DFT results

## VSb2O5 (space group Pnma), at 600 K
r2SCAN+U results
frequency below which heat is carried in 100 nm grains (50%): 58 cm-1
frequency below which heat is carried in 100 nm grains (90%): 380 cm-1

## cubic CuZnCr4Se8 (space group F-43m, #216)
r2SCAN meta-GGA results
net magnetic moment: 0.80 μB per atom

## monoclinic SrMn3(P2O7)2 (space group P21/c, #14), temperature: 600 K
r2SCAN+U results
lattice thermal conductivity: 1.5 W/(m K)
isotopically pure lattice thermal conductivity: 1.5 W/(m K)
lattice thermal conductivity in 100 nm grains: 1.4 W/(m K)
lattice thermal diffusivity: 0.52 mm²/s
isochoric heat capacity: 2.93 MJ/(m³ K)
heat capacity weighted anharmonic linewidth percent of frequency: 4.8

## rhombohedral magnesium orthovanadate (space group R-3m, #166), temperature: 300 K
r2SCAN meta-GGA results
lattice thermal conductivity: 9.2 W/(m K)
isotopically pure lattice thermal conductivity: 9.3 W/(m K)
lattice thermal conductivity in 100 nm grains: 6.3 W/(m K)
lattice thermal diffusivity: 3.4 mm²/s
isochoric heat capacity: 2.71 MJ/(m³ K)
heat capacity weighted anharmonic linewidth percent of frequency: 1.5

## alpha-hafnium oxide phosphate
r2SCAN meta-GGA results
highest polar longitudinal frequency: 1264 cm-1

## monoclinic antimony telluride (space group C2/m, #12), CB electrons
r2SCAN + SOC results
remark: The undoped crystal's own electrons and holes change the coefficient by 10 μV/K or more up to 10¹⁹ per cm³ at 600 K and up to 10²⁰ at 900 K, and the second set's often at heavier doping and lower temperature too. Those values hang on the gap, and on giving electrons and holes the same relaxation time. r2SCAN usually makes a gap too narrow. HSE06 gives these bands a gap of 0.38 eV
highest power factor over relaxation time (300 K): 9.4 ×10¹⁰ W/(m K² s)
highest power factor over relaxation time (600 K): 20 ×10¹⁰ W/(m K² s)
highest power factor over relaxation time (900 K): 29 ×10¹⁰ W/(m K² s)

## SrVO2(PO4) (space group P21/c), at 600 K
r2SCAN meta-GGA results
median free path (heat carriers): 6.8 nm
median speed (heat carriers): 2.6 km/s
median lifetime (heat carriers): 2.4 ps

## trigonal lithium potassium sulfate (space group P31c, #159)
r2SCAN meta-GGA results
vibrational free energy (50 K): 85 meV/atom
vibrational free energy (100 K): 82 meV/atom
vibrational free energy (200 K): 70 meV/atom
vibrational free energy (298 K): 52 meV/atom
vibrational free energy (600 K): -37 meV/atom
vibrational free energy (1000 K): -207 meV/atom

## tetragonal ordered GaSb0.5P0.5 (space group I-42d, #122), valence-band holes
HSE06 + SOC results
highest power factor over relaxation time (with a coefficient of at least 100 microvolt per K, 300 K): 6.0 ×10¹⁰ W/(m K² s)
highest power factor over relaxation time (with a coefficient of at least 100 microvolt per K, 600 K): 23 ×10¹⁰ W/(m K² s)

## Cs2Na2IrO4 (space group C2/m)
HSE06 hybrid DFT results
electronic permittivity: 3.58
refractive index: 1.89
birefringence: 0.159
reflectance below the gap: 0.095
electronic polarisability: 18.2 Å³ per formula unit

## zinc-blende GaSb (space group F-43m), at 300 K
r2SCAN+rVV10 results
frequency below which heat is carried (50%): 39 cm-1
frequency below which heat is carried (90%): 78 cm-1

## monoclinic Lu2ZnO4 (space group C2/m, #12)
r2SCAN meta-GGA results
highest phonon frequency: 753 cm-1
highest longitudinal phonon frequency at gamma: 753 cm-1
mean phonon frequency: 309 cm-1
Debye temperature of the mean phonon frequency: 592 K
widest phonon gap: 20 cm-1
zero point energy: 57.4 meV/atom